Calculated properties

Pb4SSe2Te in Imma, No. 74, Imma site ordering, fraction of unlike pairs = 62% by r²SCAN → hole mass (harmonic mean over directions) 0.115 m_e, energy relative to the P2/m order 15.74 meV/atom
CsAcSe2 in P6_3/mmc, No. 194 by HSE06 → bulk modulus 30 GPa
Pd2CuSn in P4/mmm, No. 123, at a pressure of 2 GPa by PBEsol (remark: without LO-TO splitting) → highest zone-center phonon 214 cm-1
Sr2CaPBi in P4/mmm, No. 123 by LDA (remark: without LO-TO splitting) → highest zone-center phonon 357 cm-1
L12 Au3Cu by LDA → mean Fermi velocity 8.213 10⁵ m/s
MgYPd in P-62m, No. 189 by PBEsol → volume 21.0 Å³/atom
Ca2CrSbO6 in C2/m, No. 12 by r²SCAN → density 5.018 g/cm³, mean distance to the nearest neighbour 2.045 Å, lattice constant a 9.447 Å, lattice constant b 5.471 Å, lattice constant c 5.499 Å, β of the conventional cell 125.4 °
Pd2Co3Pt2Ni in I-4m2, No. 119, +1.5% (100) biaxial strain by r²SCAN (remark: doubtful) → energy relative to the unstrained cell 1.773 meV/atom
Mg4Zn3O7 in R-3m, No. 166, -2% (0001) biaxial strain by r²SCAN → electron effective mass 0.38 m_e
ScIrPdB2 in I-4m2, No. 119 by MACE-MPA-0 (machine-learned potential) → elastic constant C44 79.78 GPa, Poisson's ratio (Hill average) 0.327, longitudinal speed of sound in a polycrystal 5.511 km/s, transverse speed of sound in a polycrystal 2.795 km/s, elastic Debye temperature 404.5 K
C6H4ClNO in P21, +2% biaxial strain in the (100) plane by mTASK (remark: doubtful) → electron effective mass 5.07 m_e
cubic perovskite KCdF3, same cell size and shape as RbCdF3 by r²SCAN (remark: doubtful) → hole mass (harmonic mean over directions) 1.041 m_e
FeMn3Pt3 in P1, No. 1 by r²SCAN → density of states within about 0.4 eV of the Fermi level 0.695 states/eV per atom, largest spin moment on one atom 3.837 μB
PF3 in Ama2, No. 40, +0.75% (100) biaxial strain by rev-vdW-DF2 → volume 17.1 Å³/atom
TiVPtS6 in Cm, No. 8, -2% (010) biaxial strain by rev-vdW-DF2 → volume 17.8 Å³/atom
Cs2LiCrH6 in P-3m1, No. 164, antiferromagnetic order between adjacent (10-10) planes by PBEsol → magnetic moment 0.00 μB/atom
Fe3B in I-42m, No. 121 by PBEsol → formation energy -0.26 eV/atom
Ag3InAl2Se6 in I-4 by HSE06 → volume 25.9 Å³/atom
WPd4 in I4/m, No. 87 by PBEsol (remark: without LO-TO splitting) → highest zone-center phonon 226 cm-1
Ta3ReS8 in P-6m2, No. 187, (0001) biaxial strain, ε_∥ = +4.5%, ε_⊥ = 0 by rev-vdW-DF2 → density of states within about 0.4 eV of the Fermi level 0.631 states/eV per atom, energy relative to the unstrained cell 57.20 meV/atom, mean in-plane stress, positive in tension 10.12 GPa
TlAuS2 in Cmcm, No. 63 by PBE0 (remark: doubtful: the step to a band edge, which was taken from another method's bands, may not hold here) → calculated band gap 1.77 eV
CS2 in Pa-3 by r²SCAN+D3(BJ) → calculated band gap 3.43 eV
ordered Cd0.5Zn0.5O in I4_1/amd, No. 141, at a pressure of 10 GPa by PBEsol → density of states within about 0.2 eV of the Fermi level 0.069 states/eV per atom
Li4Co7O16 in P2_1, No. 4 by PBEsol → bulk modulus 116 GPa